Computed values

crystal, symmetry, theory, remark, energy per atom referenced to the Pmmn atomic arrangement [meV atom⁻¹]
Zr2CN, P4/mmm, SevenNet-l3i5 (machine-learned potential), -, 11.77
Nb3CN2, Immm, DFT-PBEsol, doubtful: it includes the strain energy of another functional's geometry, -13.03